Calculated properties

A surface Si atom (bonded to 3 Si, and to C of the adsorbate; level with the adsorbate-free surface's top heavy atom) beside the adsorbed product of the step Si-H* + CoCp2 → Si-C5H5* + CoH(C5H5) on Si(100)-(2×1), with one H on each dimer atom (coverage 0.85 per nm²) was studied in PBEsol ΔSCF on r²SCAN+rVV10 geometries (remark: the product may have lower forms), where its Si 2p3/2 core ionization energy (relative to the vacuum level of the surface with no adsorbate, calibrated using one experimental peak) equals 104.37 eV and its silicon 2p3/2 core-electron binding energy shift (ΔCEBE) from the same level in the substrate equals 0.37 eV. Within r²SCAN ΔSCF on r²SCAN+rVV10 geometries, a surface Si atom (bonded to O and 2 C, and to O of the adsorbate; 1.4 Å below the adsorbate-free surface's top heavy atom) beside reacted SO2 (turned into CH3O2S (with CH3 from the slab, on Si)) on α-cristobalite SiO2(101) slab terminated by 2.4 Me3SiO and 2.4 OH groups per nm² of surface (coverage 0.61 per nm²) (remark: its lab check passed, but had no case like this; one of several forms of this termination; other products may be lower) is found to have a Si 2p3/2 core ionization energy (relative to the vacuum level of the surface with no adsorbate, calibrated using one experimental peak) of 106.46 eV, a silicon 2p3/2 core-electron binding energy shift (ΔCEBE) from the same level in the substrate of -1.39 eV, a Si 2p3/2 BE shift from the substrate line (initial-state part only) of -1.15 eV and a final-state term of ΔEB(Si 2p3/2) relative to the substrate peak of -0.24 eV. A surface Si atom (bonded to Si and 4 Ti, and to Hf of the adsorbate; level with the adsorbate-free surface's top heavy atom; one of 2 alike) beside intact adsorbed Hf(NEtMe)4 on bare, unpassivated (001) surface of the C54 polymorph of TiSi2 (coverage 0.64 per nm²) was studied in r²SCAN ΔSCF on r²SCAN+rVV10 geometries (remark: its lab check passed, but had no case like this; the thin slab distorts; the surface is metastable, as it has a lower form), where its BE(Si 2p3/2) relative to the Fermi edge with single-line experimental calibration equals 98.93 eV, its silicon 2p3/2 core-electron binding energy shift (ΔCEBE) from the same level in the substrate equals -0.05 eV, its Si 2p3/2 BE shift from the substrate line (initial-state part only) equals 0.07 eV and its final-state term of ΔEB(Si 2p3/2) relative to the substrate peak equals -0.12 eV. A Si atom (bonded to C and 3 Cl) of intact adsorbed SiMeCl3 on clean Ru(0001) surface (coverage 0.99 per nm²) was studied in r²SCAN ΔSCF on r²SCAN+rVV10 geometries (remark: its lab check passed, but had no case like this; at best metastable, as a reacted form is lower), where its BE(Si 2p3/2) relative to the Fermi edge with single-line experimental calibration equals 102.90 eV. A surface Si atom (bonded to 3 N, and to N of the adsorbate; 0.3 Å above the adsorbate-free surface's top heavy atom) beside intact adsorbed HNMe2 on bare β-Si3N4 (10-10) surface (coverage 0.76 per nm²) was studied in r²SCAN ΔSCF on r²SCAN+rVV10 geometries (remark: its lab check passed, but had no case like this; a bond of the surface opens), where its Si 2p3/2 core ionization energy (relative to the vacuum level of the surface with no adsorbate, calibrated using one experimental peak) equals 108.02 eV, its silicon 2p3/2 core-electron binding energy shift (ΔCEBE) from the same level in the substrate equals 0.64 eV, its Si 2p3/2 BE shift from the substrate line (initial-state part only) equals 0.48 eV and its final-state term of ΔEB(Si 2p3/2) relative to the substrate peak equals 0.16 eV. A surface Si atom (bonded to 3 C, and to O of the adsorbate; level with the adsorbate-free surface's top heavy atom) beside reacted MeOH (split into CH3O (on Si) and H (on C)) on clean hexagonal 4H-SiC(11-20) (coverage 0.93 per nm²) was studied in HSE06 ΔSCF on r²SCAN+rVV10 geometries (remark: other products may be lower), where its Si 2p3/2 core ionization energy (relative to the vacuum level of the surface with no adsorbate, calibrated using one experimental peak) equals 105.37 eV and its silicon 2p3/2 core-electron binding energy shift (ΔCEBE) from the same level in the substrate equals -0.20 eV. A Si atom (bonded to 2 H, and to 3 Co of the surface; one of 2 alike) of intact adsorbed Si2H6 on clean Co(0001) surface (coverage 1.19 per nm²) was studied in r²SCAN ΔSCF on r²SCAN+rVV10 geometries (remark: its lab check passed, but had no case like this; partly dissociated, with a bond stretched by over 18%; at best metastable, as a reacted form is lower), where its BE(Si 2p3/2) relative to the Fermi edge with single-line experimental calibration equals 99.81 eV. Within RPBE ΔSCF on r²SCAN+rVV10 geometries, a surface Si atom (bonded to 4 Ni and Si, and to N of the adsorbate; 0.2 Å above the adsorbate-free surface's top heavy atom) beside intact adsorbed HfCp(NMe2)3 on clean NiSi(010) slab (Miller indices referred to the Pnma cell with b shortest) (coverage 0.44 per nm²) (remark: its lab check passed, but had no case like this; the thin slab distorts; the surface is metastable, as it has a lower form) is found to have a BE(Si 2p3/2) relative to the Fermi edge with single-line experimental calibration of 100.07 eV and a silicon 2p3/2 core-electron binding energy shift (ΔCEBE) from the same level in the substrate of 0.40 eV. A surface Si atom (bonded to O and 2 Si, and to I of the adsorbate; 1.6 Å below the adsorbate-free surface's top heavy atom) beside reacted SiH2I2 (split into H2ISi (on Ge) and I (on Si)) on Si0.5Ge0.5(100) passivated with OH on the Si end and H on the Ge end of every dimer, switching sides from one dimer to the next in the row (coverage 0.82 per nm²) was studied in HSE06 ΔSCF on r²SCAN+rVV10 geometries (remark: its lab check passed, but had no case like this; one random arrangement of the alloy; other products may be lower), where its Si 2p3/2 core ionization energy (relative to the vacuum level of the surface with no adsorbate, calibrated using one experimental peak) equals 105.26 eV and its silicon 2p3/2 core-electron binding energy shift (ΔCEBE) from the same level in the substrate equals 1.52 eV. A surface Si atom (bonded to 3 Co and 2 Si, and to N of the adsorbate; 0.1 Å above the adsorbate-free surface's top heavy atom) beside intact adsorbed Al(NMe2)3 on bare CoSi2(111), ending in a Si-Co-Si trilayer (coverage 0.91 per nm²) was studied in r²SCAN ΔSCF on r²SCAN+rVV10 geometries (remark: its lab check passed, but had no case like this), where its BE(Si 2p3/2) relative to the Fermi edge with single-line experimental calibration equals 99.46 eV, its silicon 2p3/2 core-electron binding energy shift (ΔCEBE) from the same level in the substrate equals 0.07 eV, its Si 2p3/2 BE shift from the substrate line (initial-state part only) equals 0.09 eV and its final-state term of ΔEB(Si 2p3/2) relative to the substrate peak equals -0.02 eV. A Si atom (bonded to C and 3 Cl) of intact adsorbed SiMeCl3 on clean Rh(111) surface (coverage 1.01 per nm²) was studied in r²SCAN ΔSCF on r²SCAN+rVV10 geometries (remark: its lab check passed, but had no case like this; at best metastable, as a reacted form is lower), where its BE(Si 2p3/2) relative to the Fermi edge with single-line experimental calibration equals 102.89 eV.